Simulation summary

| Crystal | Space group | Case | Theory | Remark | Result |
|---|---|---|---|---|---|
| marrite (AgPbAsS₃) | - | (001)-oriented surface, 7.2 Å thick film | HSE06 hybrid DFT | - | theoretical band gap 2.22 eV |
| tetragonal zirconium titanium arsenide ZrTiAs | #139 | - | r2SCAN+SOC | doubtful: it includes the strain energy of another functional's geometry | ΔEf -1.12 eV atom⁻¹ |
| tetragonal Zr₄AuIn₃ intermetallic | #123 | point defect Au_In⁰ (site 1 of 2), cell size N_atoms = 32 | HISS | - | density of electronic states g(E) within roughly 0.4 eV on either side of the Fermi level 0.531 states/eV per atom |
| Ca2RhPt3 | R-3m | Au substituting for Pt, 1 in 12 | HSE06 hybrid DFT | - | substitution energy E_sub 0.83 eV |
| monoclinic silver zinc gallium telluride AgZnGaTe₃ | #8 | (010)-oriented surface, 4.3 Å thick film | HSE06 hybrid DFT | - | theoretical band gap 2.57 eV |
| monoclinic Al₃In₂GaN₂As₄ | #8 | - | vdW-DF | doubtful: it includes the strain energy of another functional's geometry | In₅GaN₂As₄–Al₅GaN₂As₄ mixing energy (Cm endmembers as reference) 61.75 meV atom⁻¹ |
| orthorhombic VMo₁₁ intermetallic | #71 | (001)-oriented surface, 19.8 Å thick film | HSE06 hybrid DFT | - | theoretical band gap 0.00 eV |
| tetragonal lanthanum ruthenium antimonide LaRu₂Sb₂ | #139 | (101)-oriented surface, 12.3 Å thick film | N12 | - | density of electronic states g(E) within roughly 0.2 eV on either side of the Fermi level 0.808 states/eV per atom |